Simulation summary

crystal, space group, case, functional, remark, result
quartz (SiO2), "P3_221, No. 154", "point defect N_i, charge -2, spin 1/2, about C1 symmetry, nucleus: O with 2 Si at 1.59 to 1.62 Å, 3.1 Å from the atom with the most spin", HSE, this charge is never the stable one, "Fermi contact hyperfine coupling a_iso of ¹⁷O -3.09 MHz; axial component of the ¹⁷O hyperfine tensor, (A∥ − A_iso)/2 -0.74 MHz; oxygen-17 quadrupole coupling constant (QCC) -5.56 MHz; nuclear quadrupole coupling asymmetry η 0.08; site spin magnetisation (Voronoi-cell integration) 0.005 electrons; p contribution to the site's PAW-sphere spin magnetisation 0.002 electrons"
monoclinic HfO2, -, "point defect La_Hf, charge +2, spin 3/2, about C1 symmetry, nucleus: O with 1 O at 2.09 Å and 4 Hf at 2.20 to 2.45 Å, 7.0 Å from the atom with the most spin", HSE, "a lower, rearranged state exists", "Fermi contact hyperfine coupling a_iso of ¹⁷O -25.0 MHz; axial component of the ¹⁷O hyperfine tensor, (A∥ − A_iso)/2 -24.6 MHz; oxygen-17 quadrupole coupling constant (QCC) -7.26 MHz; nuclear quadrupole coupling asymmetry η 0.05; site spin magnetisation (Voronoi-cell integration) 0.454 electrons; s-projected spin magnetization within the atom's PAW sphere 0.012 electrons"